hydroxylated α-Al2O3(0001), with 15.3 bridging OH per nm², then modified (OH replaced by Cl: 0.7 per nm²), recoil ejection of Cl from the surface, outermost Cl atom with 1 Cl-Al bond to the surface, 6.358 eV recoil along the outward surface normal, 1.37 nm² cell, 0 K, single trajectory / r2SCAN molecular dynamics / outward normal displacement of Cl at t = 8.8 fs 0.51 Å / outward normal displacement of Cl at t = 17.8 fs 1.03 Å / outward normal displacement of Cl at t = 26.8 fs 1.52 Å / outward normal displacement of Cl at t = 37.3 fs 2.06 Å / outward normal displacement of Cl at t = 46.3 fs 2.51 Å / outward normal displacement of Cl at t = 56.8 fs 3.00 Å
Cl-terminated Ge(100)-(2×1) (one Cl per dimer atom), recoil ejection of Cl from the surface, θ = 25° from the outward normal, φ random over open azimuths, highest atom Cl bound to the surface by 1 Cl-Ge bond, E_R = 4.607 eV, 1.28 nm² cell, T = 0 K, one trajectory / r2SCAN molecular dynamics / outward normal displacement of Cl at t = 12.36 fs 0.53 Å / outward normal displacement of Cl at t = 27.53 fs 1.06 Å / outward normal displacement of Cl at t = 46.31 fs 1.54 Å / outward normal displacement of Cl at t = 73.13 fs 2.02 Å / outward normal displacement of Cl at t = 108.07 fs 2.52 Å
initially bare cubic TaN(100), then modified (N replaced by 3 Cl: 5.2 per nm²), recoil ejection of Cl from the surface, outermost surface Cl, 4-fold coordinated to Ta, one run after a 5.059 eV kick straight out along the normal, lateral cell area 0.77 nm², 0 K / r2SCAN molecular dynamics (remark: the fragment may still share charge with the slab where its flight was stopped) / outward normal displacement of Cl at t = 10 fs 0.51 Å / outward normal displacement of Cl at t = 21.41 fs 1.05 Å / outward normal displacement of Cl at t = 34.43 fs 1.58 Å / outward normal displacement of Cl at t = 46.85 fs 2.03 Å / outward normal displacement of Cl at t = 63.48 fs 2.55 Å / outward normal displacement of Cl at t = 80.32 fs 3.02 Å